Computed values

We ran DFT-r2SCAN on the (001) surface of SrMnRhGe2 in I-4m2 (ending in half a plane of Sr over Ge) and found that its surface energy γ̄ (mean of top and bottom surfaces) is 1.10 J m⁻² and its tensile surface stress averaged over both faces and all in-plane directions is 0.8 N/m.

We ran r2SCAN+rVV10 with HSE06 band edges on a Mg-for-Al substitution in InAlTe3 in Cc (at the chemical potential limit most favorable to the defect) and found that its formation energy at the VBM for charge state 0 is 1.03 eV and its formation energy at the VBM for charge state -1 is 1.11 eV.

We ran r2SCAN+rVV10 with HSE06 band edges on Sb on the Y site in YSbS3 in P21/m (at the chemical potential limit most favorable to the defect) (remark: further charges may be stable) and found that its defect formation enthalpy with the Fermi energy at midgap is 0.16 eV.

We ran DFT-HSE06 on the (100) surface of Mg3BN3 in P4/mmm (ending in half a plane of Mg2N over MgBN2, from the bulk band edges) and found that its ionization potential is 3.28 eV.

When a Tm-for-Zn substitution in ordered Mg0.75Zn0.25S in P-43m is calculated with r2SCAN with HSE06 band edges (remark: further charges may be stable), the spectral width of the emission at T = 300 K (h⁺ capture, initial q = 0) is 0.55 eV.

When F on S's site in La3CuSiS7 in P63 (site 6c at 0.12 0.59 0.28, in the growth that favours it most) is calculated with r2SCAN with HSE06 band edges, the formation energy at the VBM for charge state +1 is -0.57 eV and the formation energy at the VBM for charge state -1 is 3.98 eV.

We ran DFT-HSE06 on the complex formed by a Zr-for-Si substitution and a Ga-for-Si substitution in low quartz (silica) and found that its E_b for Fermi energy at mid-gap (positive if bound) is -0.13 eV, its E_b for Fermi energy at the conduction band edge (positive if bound) is -0.41 eV and its E_b for neutral pair from neutral constituents (positive if bound) is 0.14 eV.

When P on S's site in CdS in P63mc (site 2a at 0 0 0.19) is calculated with DFT-HSE06, the (+1/+2) thermodynamic transition level above the valence band edge is 0.30 eV, the (+1/+2) thermodynamic transition level below the conduction band edge is 1.88 eV, the (0/+1) thermodynamic transition level above the valence band edge is 0.73 eV, the (0/+1) thermodynamic transition level below the conduction band edge is 1.45 eV, the (-1/0) thermodynamic transition level above the valence band edge is 0.90 eV and the (-1/0) thermodynamic transition level below the conduction band edge is 1.28 eV.

When Pd and Sn on each other's sites in Pd5SnP in P4/mmm (charge: 0) is calculated with DFT-r2SCAN, the formation energy of a close antisite pair is 2.43 eV.

When P on S's site in Cu4Zr7S16 in R3m (site 9b at 0.17 0.83 0.26) is calculated with r2SCAN with HSE06 band edges, the unpaired-spin count for q = +1 is 0.00, the unpaired-spin count for q = 0 is 1 and the unpaired-spin count for q = -1 is 0.00.

We ran r2SCAN with HSE06 band edges on a N-for-O substitution in WSb2O6 in P-1 (2i site at (0.02, 0.74, 0.94)) and found that its unpaired-spin count for q = +3 is 0.00, its unpaired-spin count for q = +2 is 1, its unpaired-spin count for q = +1 is 0.00 and its unpaired-spin count for q = -1 is 0.00.

When a (130)-oriented surface of BiCd2O2(AsO4) in Cmc21 (top layer CdO, then O) is calculated with DFT-r2SCAN, the outward relaxation of surface Cd atoms relative to the slab center is -0.44 Å and the outward relaxation of surface O atoms relative to the slab center is -0.19 Å.

We ran r2SCAN+rVV10 on a (10-14)-oriented surface of Na4CdP2 in R-3m (top layer Na (out of NaP), then P (out of NaP) and Na) and found that its isotropic surface stress f (tensile positive) is 0.4 N/m.

We ran DFT-r2SCAN on Ba2Bi2O7 in Imma and found that its E_hull is 0.0 meV per atom, its cohesive energy is 4.42 eV per atom, its ρ is 7.39 g/cm3 and its heat of formation with spin-orbit effects included is -1.745 eV per atom.

We ran r2SCAN+U+rVV10 on Ti3ICl7 in Cm and found that its formation enthalpy is -1.76 eV per atom.

We ran DFT-r2SCAN on a self-trapped electron in CuMgVO4 in Cmcm and found that its self-trapping energy is 0.24 eV, its level position below the CBM is 0.68 eV, its lattice distortion energy is 0.44 eV and its hopping energy barrier E_hop is 0.04 eV.

We ran DFT-r2SCAN on a (10-1)-oriented surface of MnNb3O6 in C2/m (top layer 4 O, then a half-occupied layer of Mn and Nb) and found that its isotropic surface stress f (tensile positive) is 0.6 N/m.

When the (001) surface of CuInGa4Se8 in P-42m (ending in half a plane of Cu over 2 Se, from the bulk band edges) is calculated with DFT-HSE06, the ionization potential is 5.79 eV.

When a Re-for-Mo substitution in ordered W0.5Mo0.5Se2 in P-6m2 is calculated with DD-RSH-CAM, the (0/+1) thermodynamic transition level above the valence band edge is 0.88 eV and the (0/+1) thermodynamic transition level below the conduction band edge is 0.53 eV.

When a vacant In site in ordered InAs0.875P0.125 in F-43m (Wyck. 16e, frac. coords [0.13, 0.13, 0.13]) is calculated with DFT-HSE06, the (0/+1) thermodynamic transition level above the valence band edge is 0.53 eV and the (0/+1) thermodynamic transition level below the conduction band edge is 0.00 eV.

When PdSbSe4 in C2/m is calculated with r2SCAN+rVV10, the single-layer thickness (outermost atoms, center to center) is 3.13 Å, the interlayer d-spacing of the bulk is 5.85 Å and the shortest interlayer contact is 3.56 Å.

We ran DFT-r2SCAN on a (110)-oriented surface of Ti3VN4 in Cmmm (top layer a half-occupied layer of Ti, then 2 N) and found that its work function is 3.80 eV.

We ran DFT-r2SCAN on a (10-11)-oriented surface of WRu3 in P63/mmc (top layer WRu, then 2 Ru) and found that its work function is 4.54 eV.

When a (0001)-oriented surface of ScTiSbO6 in P-31c (top layer a half-occupied layer of Sc, then 3 O) is calculated with DFT-r2SCAN, the outward relaxation of surface Sc atoms relative to the slab center is -1.54 Å.